DFT results

At the B3LYP-D4/C-PCM with 12 explicit outer waters level, aqueous [Pb(H2O)5]²⁺ (square pyramidal, singlet) shows a Pb–water bond distance (avg.) of 2.588 Å, a H-bond count with outer waters (solute as donor) of 10 and a number of H-bonds accepted from outer-shell waters of 4.